Calculated properties

## non-crystalline In–Ga–Zn oxide with [In]:[Ga]:[Zn] = 2:1:3, Ga atom (bonded to 4 O; 2.45 Å from the defect) at an O vacancy holding one H (charge -1; as H on metal; the missing O was bonded to 2 In and 1 Ga; nearest metals In at 1.9 Å, Ga at 1.9 Å, In at 2.4 Å, Zn at 2.6 Å and Zn at 3.3 Å)
HSE06 on r2SCAN geometries results
remark: such values missed their lab check; a learned potential made the glass; it may ionize in a larger cell; metals trap two of the electrons, and in HSE06 such forms are almost never as stable as charge +1
C_Q (e²qQ/h) of ⁷¹Ga: 14.7 MHz

## amorphous In-Ga-Zn oxide (In:Ga:Zn = 1:3:6), Ga atom (bonded to 4 O; 3.30 Å from the defect) at interstitial H (charge -1; as a hydroxyl; nearest metals Ga at 2.5 Å, Zn at 2.7 Å, Ga at 2.8 Å, Zn at 2.9 Å and In at 2.9 Å)
LAK on r2SCAN geometries results
remark: such values missed their lab check; a learned potential made the glass; metals trap two of the electrons, and in HSE06 such forms are almost never as stable as charge +1; includes a lasting rearrangement of the glass
C_Q (e²qQ/h) of ⁷¹Ga: -15.8 MHz